Within r2SCAN, orthorhombic TiTaNi2Al4 (space group Pmm2, orthorhombic) (under uniaxial strain of -1% in the [001] direction) is found to have an electronic density of states near the Fermi level (within about 0.2 eV) of 0.676 states/eV per atom, a strain energy E_s of 0.941 meV/atom and a uniaxial stress (tension positive) of -1.904 GPa.
cubic Ca6InGaO2 (space group Fm-3m, cubic) (2 GPa) was studied in r2SCAN, where its electronic density of states near the Fermi level (within about 0.2 eV) equals 0.671 states/eV per atom.
In4SSe (space group C2/m) was studied in LDA, where its electronic density of states near the Fermi level (within about 0.2 eV) equals 0.292 states/eV per atom.
Nb4CN3 (space group Pmm2) was studied in r2SCAN, where its electronic density of states near the Fermi level (within about 0.2 eV) equals 0.389 states/eV per atom.
Al3Ru2 (space group P-3m1) was studied in TM, where its electronic density of states near the Fermi level (within about 0.2 eV) equals 0.361 states/eV per atom.
Within HSEsol+SOC, orthorhombic TaWMo2N4 (space group Amm2, orthorhombic) is found to have an electronic density of states near the Fermi level (within about 0.2 eV) of 0.330 states/eV per atom.
Within vdW-DF, rhombohedral BaLiCuSi (space group R3m, rhombohedral) (constrained to the BaPdCuSi lattice) is found to have an electronic density of states near the Fermi level (within about 0.2 eV) of 0.390 states/eV per atom and a Fermi-surface average of v_F of 4.733 10⁵ m/s.
Within PBEsol, tetragonal Ga2SbBi (space group I-42d, tetragonal) (constrained to the In2SbBi lattice) is found to have an electronic density of states near the Fermi level (within about 0.2 eV) of 0.120 states/eV per atom.
cubic RhAl3 (space group Pm-3m, cubic) was studied in LDA, where its electronic density of states near the Fermi level (within about 0.2 eV) equals 0.297 states/eV per atom and its Fermi-surface average of v_F equals 6.497 10⁵ m/s.
L12 CrNi3 (space group Pm-3m, cubic) was studied in optB88-vdW+SOC, where its electronic density of states near the Fermi level (within about 0.2 eV) equals 1.182 states/eV per atom, its largest local magnetic moment (spin contribution) equals 2.128 μ_B and its highest atom-resolved orbital moment m_L in absolute value equals 0.010 μ_B.
alpha-Ta (+2.4% strain along the [111] axis, no transverse cell relaxation) was studied in PBEsol, where its electronic density of states near the Fermi level (within about 0.2 eV) equals 1.381 states/eV per atom, its Fermi-surface average of v_F equals 5.820 10⁵ m/s, its direction-averaged Drude plasma frequency equals 8.858 eV, its basal-plane Drude plasma energy ħω_p equals 8.856 eV, its ħω_p,c equals 8.862 eV and its directionally averaged resistivity–mean free path product equals 4.204 10⁻¹⁶ Ω m². As measured, unstrained Ta (Im-3m) has a plasma energy of 6.2 eV.
Within r2SCAN+D3(BJ), tetragonal Ti2HfNbRu4 (space group P4/mmm, tetragonal) is found to have an electronic density of states near the Fermi level (within about 0.2 eV) of 0.437 states/eV per atom.
Within PBEsol, Nb2Ga (space group P-62m) is found to have an electronic density of states near the Fermi level (within about 0.2 eV) of 0.647 states/eV per atom.
Ta2Cr3Mn (space group R-3m) was studied in HSEsol, where its electronic density of states near the Fermi level (within about 0.2 eV) equals 0.662 states/eV per atom.
Within HSE06, Zr3Nb3Ir2 (space group Pmm2) is found to have an electronic density of states near the Fermi level (within about 0.2 eV) of 0.679 states/eV per atom.
orthorhombic MoMnIrNi (space group Pmmm, orthorhombic) was studied in PBEsol (remark: doubtful), where its electronic density of states near the Fermi level (within about 0.2 eV) equals 0.719 states/eV per atom, its Fermi-surface average of v_F equals 3.362 10⁵ m/s, its near-E_F spin polarization equals 10.24 %, its Hill shear modulus equals 146.2 GPa, its Hill Young's modulus E_H equals 370.4 GPa and its largest local magnetic moment (spin contribution) equals 2.003 μ_B.